{"formula": "PtSeTe", "sg": "P21/m", "case": "(010) face, 7.8 Å film", "xc": "r2SCAN meta-GGA", "remark": "doubtful: it includes the strain energy of another functional's geometry", "surface energy [J/m2]": 0.89}
{"formula": "CdHg2Zn2Se5", "sg": "I-4m2", "case": "(100) face, 8.3 Å film", "xc": "DFT (PBEsol)", "surface energy [J/m2]": 0.28}
{"formula": "Ni2CuAl3", "sg": "P4/mmm", "case": "(110) face, 8.2 Å film", "xc": "DFT (PBEsol)", "surface energy [J/m2]": 1.61}
{"formula": "FeRhPd", "sg": "P4/nmm", "case": "(100) face, 6.7 Å film", "xc": "DFT (PBEsol)", "surface energy [J/m2]": 2.37}
{"formula": "CaY3Bi4", "sg": "P2/c", "case": "(010) surface, 8.8 Å film", "xc": "HSE06 hybrid DFT", "remark": "doubtful: it includes the strain energy of another functional's geometry", "surface energy [J/m2]": 0.72}
{"formula": "Ta2Rh3", "sg": "Fdd2", "case": "(010) surface, 13.1 Å film", "xc": "r²SCAN+SOC", "surface energy [J/m2]": 2.89}
{"formula": "ordered Ga0.5Al0.5Bi", "sg": "R3m", "case": "(11-20) face, 4.5 Å film", "xc": "DFT-LDA", "remark": "doubtful: it includes the strain energy of another functional's geometry", "surface energy [J/m2]": 0.48}
{"formula": "Sr2Ni3", "sg": "Immm", "case": "(100) surface, 6.3 Å film", "xc": "PET-OMat-S (machine-learned potential)", "surface energy [J/m2]": 0.76}
{"formula": "Cd4ZnS4Te", "sg": "Imm2", "case": "(100) surface, 8.3 Å film", "xc": "TM", "remark": "doubtful: it includes the strain energy of another functional's geometry", "surface energy [J/m2]": 0.39}
{"formula": "Pd2AgSn4", "sg": "R-3m", "case": "(10-11) surface, 11.2 Å film", "xc": "HISS", "remark": "doubtful: it includes the strain energy of another functional's geometry", "surface energy [J/m2]": 0.69}
{"formula": "ScSbTe", "sg": "Pnma", "case": "(010) surface, 8.1 Å film", "xc": "BEEF-vdW", "remark": "doubtful: it includes the strain energy of another functional's geometry", "surface energy [J/m2]": 0.69}
{"formula": "Mn4Co3Ni", "sg": "P4/mmm", "case": "(110) face, 6.0 Å film", "xc": "MACE-MPA-0 (machine-learned potential)", "surface energy [J/m2]": 1.95}